compound; space group; case; functional; remark; result
MgInGa₄O₈; F4̄3m; -; DFT (r2SCAN); -; "density 5.777 g/cm³; mean distance to the nearest neighbour 2.029 Å; lattice constant a 8.562 Å; mean distance from Ga to its 4 nearest neighbours 2.022 Å; mean distance from In to its 4 nearest neighbours 2.106 Å"
Ba₂ZnO₃; C2/c; Pt dopant on a Zn site (Pt_Zn), 1/4 substitution; hybrid DFT (HSE06); -; "computed widest gap near the Fermi level 3.134 eV; computed gap between filled and empty levels 3.134 eV"
iron vanadate; Imma; neutral vacant Fe site (Va_Fe), 24-atom supercell, referenced to the pure elements; DFT (r2SCAN); doubtful; formation energy 6.6 eV
Al₇P₂As₅; I4̄m2; neutral Al on the As site (Al_As) (site 2 of 3), 70-atom supercell, referenced to the pure elements; MACE-MPA-0 (machine-learned potential); -; formation energy 2.6 eV